DFT results

Task: estimate the r²SCAN result for LuGa2Al4P7 (Imm2).
Answer: electron effective mass 1.90 electron masses

Q: What does PBEsol give for MgCd2HgS4 (P3m1)?
A: The electron effective mass is 0.11 electron masses.

Task: estimate the BLYP result for CsYMnCl6 (P-31m, no. 162) (remark: doubtful).
Answer: electron effective mass 4.24 electron masses

Q: What does PBEsol give for Na5AgAs2S8 (Pm, no. 6) (+1.5% strain along [010], no Poisson relaxation)?
A: The electron effective mass is 0.38 electron masses.